Calculated properties

With harmonic transition-state theory on rev-vdW-DF2, we obtain for SiHBr<sub>3</sub>* → SiHBr<sub>2</sub>* + Br* on the Si-terminated NbSi<sub>2</sub>(10-12) surface (remark: this method missed its lab check on barriers; a lower path, on which other bonds change too, may exist; further bonds break past the saddle) a lg(k<sub>fwd</sub>/s⁻¹) at 200 °C of 9.9, a lg(k<sub>fwd</sub>/s⁻¹) at 300 °C of 10.3, a lg(k<sub>fwd</sub>/s⁻¹) at 400 °C of 10.6, a log10 of the reverse rate coefficient in s⁻¹ per surface site at 300 °C, for unit coverages of the reacting species of -1.2 and a log10 of the reactive sticking coefficient at 300 °C of -2.5. Calculations on CHCHCCHCH(a) → CHCHC(a) + C<sub>2</sub>H<sub>2</sub>(a), θ-CuAl<sub>2</sub>(001), Al termination with harmonic transition-state theory on optB88-vdW//rev-vdW-DF2 (remark: the same calculation in rev-vdW-DF2 missed its lab check on barriers; a much lower path may exist) yield a lg(k<sub>fwd</sub>/s⁻¹) at 200 °C of -1.9, a lg(k<sub>fwd</sub>/s⁻¹) at 300 °C of 0.7, a lg(k<sub>fwd</sub>/s⁻¹) at 400 °C of 2.5 and a log10 of the reverse rate coefficient in s⁻¹ per surface site at 300 °C, for unit coverages of the reacting species of 4.6. Calculations on the reaction CH2NH* → CHNH* + H* on Ru(10-15) with harmonic transition-state theory on RPBE//rev-vdW-DF2 yield a lg(k<sub>fwd</sub>/s⁻¹) at 200 °C of 6.2, a lg(k<sub>fwd</sub>/s⁻¹) at 300 °C of 7.3, a lg(k<sub>fwd</sub>/s⁻¹) at 400 °C of 8.0, a log10 of the reverse rate coefficient in s⁻¹ per surface site at 300 °C, for unit coverages of the reacting species of 5.3 and a log10 of the reactive sticking coefficient at 300 °C of 0.0. With harmonic transition-state theory on rev-vdW-DF2, we obtain for bond scission in SiBr<sub>2</sub>CH<sub>3</sub>* yielding SiBrCH<sub>3</sub>* + Br* on Si-terminated TiSi(210) (axes chosen so that b < c < a) (remark: this method missed its lab check on barriers) a lg(k<sub>fwd</sub>/s⁻¹) at 200 °C of 12.0, a lg(k<sub>fwd</sub>/s⁻¹) at 300 °C of 12.2, a lg(k<sub>fwd</sub>/s⁻¹) at 400 °C of 12.3 and a log10 of the reverse rate coefficient in s⁻¹ per surface site at 300 °C, for unit coverages of the reacting species of 12.1. Calculations on the elementary step W(CO)* + * → W* + CO* on W(110) with harmonic transition-state theory on rev-vdW-DF2 (remark: this method missed its lab check on barriers) yield a lg(k<sub>fwd</sub>/s⁻¹) at 200 °C of 11.6, a lg(k<sub>fwd</sub>/s⁻¹) at 300 °C of 11.8, a lg(k<sub>fwd</sub>/s⁻¹) at 400 °C of 12.0 and a log10 of the reverse rate coefficient in s⁻¹ per surface site at 300 °C, for unit coverages of the reacting species of 12.0. Calculations on the reaction TaH(Cp)* → Ta(Cp)* + H* on Si-terminated TaSi2(10-12) with harmonic transition-state theory on rev-vdW-DF2 (remark: this method missed its lab check on barriers) yield a lg(k<sub>fwd</sub>/s⁻¹) at 200 °C of 7.9, a lg(k<sub>fwd</sub>/s⁻¹) at 300 °C of 8.9, a lg(k<sub>fwd</sub>/s⁻¹) at 400 °C of 9.6 and a log10 of the reverse rate coefficient in s⁻¹ per surface site at 300 °C, for unit coverages of the reacting species of 9.1. Calculations on decomposition of adsorbed CH<sub>3</sub>CH(C)NC(CH<sub>3</sub>)O to adsorbed CH<sub>3</sub>C(O)N and adsorbed CH<sub>3</sub>CHC on the Co(0001) surface with harmonic transition-state theory on r2SCAN+rVV10//rev-vdW-DF2 (remark: the same calculation in rev-vdW-DF2 missed its lab check on barriers) yield a lg(k<sub>fwd</sub>/s⁻¹) at 200 °C of 6.3, a lg(k<sub>fwd</sub>/s⁻¹) at 300 °C of 7.5, a lg(k<sub>fwd</sub>/s⁻¹) at 400 °C of 8.3 and a log10 of the reverse rate coefficient in s⁻¹ per surface site at 300 °C, for unit coverages of the reacting species of 1.5. With harmonic transition-state theory on rev-vdW-DF2, we obtain for CCHC* → CHC* + C* on Ir(211) (remark: this method missed its lab check on barriers) a lg(k<sub>fwd</sub>/s⁻¹) at 200 °C of 0.7, a lg(k<sub>fwd</sub>/s⁻¹) at 300 °C of 2.9, a lg(k<sub>fwd</sub>/s⁻¹) at 400 °C of 4.5 and a log10 of the reverse rate coefficient in s⁻¹ per surface site at 300 °C, for unit coverages of the reacting species of -1.5. With harmonic transition-state theory on RPBE//rev-vdW-DF2, we obtain for the dissociation of adsorbed Al(N(CH<sub>3</sub>)<sub>2</sub>)2I into adsorbed Al(N(CH<sub>3</sub>)<sub>2</sub>)2 and I on Al-terminated Al<sub>3</sub>Ta(110) a lg(k<sub>fwd</sub>/s⁻¹) at 200 °C of 9.6, a lg(k<sub>fwd</sub>/s⁻¹) at 300 °C of 10.2, a lg(k<sub>fwd</sub>/s⁻¹) at 400 °C of 10.6, a log10 of the reverse rate coefficient in s⁻¹ per surface site at 300 °C, for unit coverages of the reacting species of 10.7 and a log10 of the reactive sticking coefficient at 300 °C of 0.0. With harmonic transition-state theory on rev-vdW-DF2, we obtain for Al(C<sub>2</sub>H<sub>5</sub>)Cl<sub>2</sub>* → Al(C<sub>2</sub>H<sub>5</sub>)Cl* + Cl* on the Al-terminated Al<sub>3</sub>Ti(110) surface (remark: this method missed its lab check on barriers) a lg(k<sub>fwd</sub>/s⁻¹) at 200 °C of 10.7, a lg(k<sub>fwd</sub>/s⁻¹) at 300 °C of 11.0, a lg(k<sub>fwd</sub>/s⁻¹) at 400 °C of 11.3, a log10 of the reverse rate coefficient in s⁻¹ per surface site at 300 °C, for unit coverages of the reacting species of 12.4 and a log10 of the reactive sticking coefficient at 300 °C of 0.0. Calculations on the reaction cyclo[C(CHCH)CHCHCHCHCH]* + O* → cyclo[C(CHCH)CCHCHCHCH]* + OH* on Mo(321) with harmonic transition-state theory on RPBE//rev-vdW-DF2 (remark: the barrier may be too low, as DFT didn't follow the whole path; a lower minimum lies just before the saddle) yield a 200 °C forward rate constant per site at unit coverages, log10(k/s⁻¹) of -0.7, a 300 °C forward rate constant per site at unit coverages, log10(k/s⁻¹) of 1.7 and a 400 °C forward rate constant per site at unit coverages, log10(k/s⁻¹) of 3.3. With harmonic transition-state theory on optB88-vdW//rev-vdW-DF2, we obtain for the reaction BHOC(CH3)(CHC(CH3)(O))* → acac* + BH* on Ni(111) (acac: acetylacetonate) (remark: the same calculation in rev-vdW-DF2 missed its lab check on barriers) a lg(k<sub>fwd</sub>/s⁻¹) at 200 °C of 1.1, a lg(k<sub>fwd</sub>/s⁻¹) at 300 °C of 3.3, a lg(k<sub>fwd</sub>/s⁻¹) at 400 °C of 4.9 and a log10 of the reverse rate coefficient in s⁻¹ per surface site at 300 °C, for unit coverages of the reacting species of 7.8. Calculations on the reaction CH* → C* + H* on Ni-terminated δ-Ni2Si(100) (axes b < a < c) with harmonic transition-state theory on optB88-vdW//rev-vdW-DF2 (remark: the same calculation in rev-vdW-DF2 missed its lab check on barriers) yield a lg(k<sub>fwd</sub>/s⁻¹) at 200 °C of 1.4, a lg(k<sub>fwd</sub>/s⁻¹) at 300 °C of 3.6, a lg(k<sub>fwd</sub>/s⁻¹) at 400 °C of 5.1 and a log10 of the reverse rate coefficient in s⁻¹ per surface site at 300 °C, for unit coverages of the reacting species of 9.2. Calculations on the reaction Cu(P(CH3)3)(acac)* → Cu(P(CH3)3)* + acac* on Cu(111) (acac: acetylacetonate) with harmonic transition-state theory on r2SCAN+rVV10//rev-vdW-DF2 (remark: the same calculation in rev-vdW-DF2 missed its lab check on barriers) yield a lg(k<sub>fwd</sub>/s⁻¹) at 200 °C of 9.5, a lg(k<sub>fwd</sub>/s⁻¹) at 300 °C of 10.1, a lg(k<sub>fwd</sub>/s⁻¹) at 400 °C of 10.5, a log10 of the reverse rate coefficient in s⁻¹ per surface site at 300 °C, for unit coverages of the reacting species of 12.1 and a log10 of the reactive sticking coefficient at 300 °C of 0.0. Calculations on RuF<sub>2</sub>* + H* → RuF* + HF* on Al-terminated RuAl(100) with harmonic transition-state theory on RPBE//rev-vdW-DF2 (remark: only an estimate, as no saddle converged) yield a 200 °C forward rate constant per site at unit coverages, log10(k/s⁻¹) of -2.0, a 300 °C forward rate constant per site at unit coverages, log10(k/s⁻¹) of 0.8, a 400 °C forward rate constant per site at unit coverages, log10(k/s⁻¹) of 2.8 and a log10 of the reverse rate coefficient in s⁻¹ per surface site at 300 °C, for unit coverages of the reacting species of 9.8. Calculations on *SiFI → *SiF + *I on t-MoSi<sub>2</sub>(112) (tetragonal phase, Si-terminated) with harmonic transition-state theory on RPBE//rev-vdW-DF2 yield a lg(k<sub>fwd</sub>/s⁻¹) at 200 °C of 11.5, a lg(k<sub>fwd</sub>/s⁻¹) at 300 °C of 11.6 and a lg(k<sub>fwd</sub>/s⁻¹) at 400 °C of 11.7. Calculations on the reaction Ta(NH3)I3* → Ta(NH2)I3* + H* on N-terminated ε-TaN(10-11) with harmonic transition-state theory on r2SCAN+rVV10//rev-vdW-DF2 (remark: the same calculation in rev-vdW-DF2 missed its lab check on barriers; further bonds break past the saddle) yield a lg(k<sub>fwd</sub>/s⁻¹) at 200 °C of 7.3, a lg(k<sub>fwd</sub>/s⁻¹) at 300 °C of 8.2, a lg(k<sub>fwd</sub>/s⁻¹) at 400 °C of 8.8 and a log10 of the reverse rate coefficient in s⁻¹ per surface site at 300 °C, for unit coverages of the reacting species of -3.1. With harmonic transition-state theory on rev-vdW-DF2, we obtain for the reaction RhCp(CO)2* → Rh(cyclo[CCHCHCHCH])(CO)2* + H* on Rh(111) (remark: this method missed its lab check on barriers; it probably has a faster way to split) a lg(k<sub>fwd</sub>/s⁻¹) at 200 °C of 8.7, a lg(k<sub>fwd</sub>/s⁻¹) at 300 °C of 9.4, a lg(k<sub>fwd</sub>/s⁻¹) at 400 °C of 9.8 and a log10 of the reactive sticking coefficient at 300 °C of 0.0. With harmonic transition-state theory on RPBE//rev-vdW-DF2, we obtain for the reaction Hf(N(CH3)2)(NH3)* → Hf(N(CH3)2)(NH2)* + H* on Hf/N-terminated HfN(100) (remark: the program warned about an electronic state; the barrier may be too low, as DFT didn't follow the whole path) a lg(k<sub>fwd</sub>/s⁻¹) at 200 °C of 10.9, a lg(k<sub>fwd</sub>/s⁻¹) at 300 °C of 11.1, a lg(k<sub>fwd</sub>/s⁻¹) at 400 °C of 11.3 and a log10 of the reverse rate coefficient in s⁻¹ per surface site at 300 °C, for unit coverages of the reacting species of -2.8. With harmonic transition-state theory on rev-vdW-DF2, we obtain for the reaction Co(EtCp)* + H* → Co* + EtCpH* on Si-terminated CoSi2(111) (EtCpH: 1-ethylcyclopentadiene) (remark: this method missed its lab check on barriers; the saddle is only one stage's, and another may be higher; DFT didn't follow the whole path; the saddle is mainly another motion than the bond's breaking) a 200 °C forward rate constant per site at unit coverages, log10(k/s⁻¹) of -7.7, a 300 °C forward rate constant per site at unit coverages, log10(k/s⁻¹) of -4.1, a 400 °C forward rate constant per site at unit coverages, log10(k/s⁻¹) of -1.5 and a log10 of the reverse rate coefficient in s⁻¹ per surface site at 300 °C, for unit coverages of the reacting species of 6.9. With harmonic transition-state theory on optB88-vdW//rev-vdW-DF2, we obtain for Ir(CH<sub>2</sub>CHCH<sub>2</sub>)<sub>3</sub>* decomposition to Ir(CH<sub>2</sub>CHCH<sub>2</sub>)<sub>2</sub>* + CH<sub>2</sub>CHCH<sub>2</sub>* on an Si-terminated IrSi(011) slab with axes labelled so that b < a < c (remark: the same calculation in rev-vdW-DF2 missed its lab check on barriers; the barrier may be far too high, as the path may not begin at the reactant's lowest pose; DFT didn't follow the whole path) a lg(k<sub>fwd</sub>/s⁻¹) at 200 °C of 4.2, a lg(k<sub>fwd</sub>/s⁻¹) at 300 °C of 5.7, a lg(k<sub>fwd</sub>/s⁻¹) at 400 °C of 6.8, a log10 of the reverse rate coefficient in s⁻¹ per surface site at 300 °C, for unit coverages of the reacting species of -6.8 and a log10 of the reactive sticking coefficient at 300 °C of 0.0. Calculations on dissociation of adsorbed CH into adsorbed C and H atoms on the Al/Rh-terminated RhAl(110) surface with harmonic transition-state theory on RPBE//rev-vdW-DF2 yield a lg(k<sub>fwd</sub>/s⁻¹) at 200 °C of -2.8, a lg(k<sub>fwd</sub>/s⁻¹) at 300 °C of 0.0, a lg(k<sub>fwd</sub>/s⁻¹) at 400 °C of 2.0 and a log10 of the reverse rate coefficient in s⁻¹ per surface site at 300 °C, for unit coverages of the reacting species of 5.7. With harmonic transition-state theory on optB88-vdW//rev-vdW-DF2, we obtain for the reaction Zr(N(CH3)2)(Cp)* → Zr(N(CH3)2)* + (Cp)* on Si-terminated ZrSi2(021) (axes c < a < b) (remark: the same calculation in rev-vdW-DF2 missed its lab check on barriers; the barrier may be too low, as DFT didn't follow the whole path; a much lower path may exist) a lg(k<sub>fwd</sub>/s⁻¹) at 200 °C of -3.6, a lg(k<sub>fwd</sub>/s⁻¹) at 300 °C of -0.4, a lg(k<sub>fwd</sub>/s⁻¹) at 400 °C of 1.9 and a log10 of the reverse rate coefficient in s⁻¹ per surface site at 300 °C, for unit coverages of the reacting species of 6.8. With harmonic transition-state theory on rev-vdW-DF2, we obtain for CH<sub>3</sub>CCHCCH<sub>3</sub>* → CH<sub>3</sub>CCHCCH<sub>2</sub>* + H* on Al/Ni-terminated NiAl(110) (remark: this method missed its lab check on barriers) a lg(k<sub>fwd</sub>/s⁻¹) at 200 °C of 8.4, a lg(k<sub>fwd</sub>/s⁻¹) at 300 °C of 9.1, a lg(k<sub>fwd</sub>/s⁻¹) at 400 °C of 9.6 and a log10 of the reverse rate coefficient in s⁻¹ per surface site at 300 °C, for unit coverages of the reacting species of 7.8.